Computed values

crystal  space group  system  method  remark  result
Y4CTe2  C2/m  (001) surface, 7.3 Å film  r2SCAN  doubtful: the average over energy may be far from the value at the Fermi level itself, and can even change the other way  density of states within about 0.2 eV of the Fermi energy 0.615 states/eV per atom
tetragonal WCo2Ni  #123  -  WC  -  density of states within about 0.4 eV of the Fermi energy 0.839 states/eV per atom
orthorhombic Zn4SSe2Te  #38  neutral Te-on-Zn antisite (next to 2 S and 2 Se), calculated in a cell of 32 atoms  r²SCAN+D4  -  total spin moment per cell 2 Bohr magnetons; largest local magnetic moment (spin contribution) 0.674 Bohr magnetons
orthorhombic CaPdCd  #62  (100) surface, 10.8 Å thick film  HSEsol  -  calculated bandgap energy 0.00 eV
tetragonal La2Cu3GaGe4  #115  -  HSE06  -  density of states within about 0.4 eV of the Fermi energy 0.196 states/eV per atom
orthorhombic BaMgLaBiO5  #44  -  WC  -  ΔEf -2.68 eV per atom
CaBi2F8  I4/mmm  -  SevenNet-0 (machine-learned potential)  -  incompressibility 69 GPa
W3P  C2  Te substituting for P, 1 in 8  vdW-DF-C09  doubtful: it includes the strain energy of another functional's geometry  substitution energy E_sub 5.02 eV
orthorhombic Sr3VN3  #63  neutral Sr vacancy (site 1 of 2), calculated in a cell of 28 atoms  DD-RSH-CAM  -  calculated energy gap between occupied and unoccupied states 0.994 eV; total spin moment per cell 2 Bohr magnetons; largest local magnetic moment (spin contribution) 0.674 Bohr magnetons
tetragonal TaW5Pt2  #115  -  PET-OMAD-S (machine-learned potential)  -  volume 15.7 Å³/atom
Pd4Au4Ag  -  (100) film, about 8 Å thick (on the ordered crystal's own axes), with Li for the outermost Au  r2SCAN  -  work function φ 3.60 eV
rhombohedral SrNiCu2  #160  (11-20) surface, 4.1 Å thick film  r2SCAN  -  work function φ 3.70 eV